Computed values

ordered Cd0.5Zn0.5S0.5Se0.5 in Pmn21, arsenic substitutional on selenium, substituted fraction x = 1/8 by r2SCAN+SOC (remark: doubtful: it includes the strain energy of another functional's geometry) -> substitution energy 2.36 eV
Zn7S3Se4 in R3m, chlorine substitutional on selenium (site 2 of 4), substituted fraction x = 1/12 by MACE-MPA-0 (machine-learned potential) -> substitution energy 0.08 eV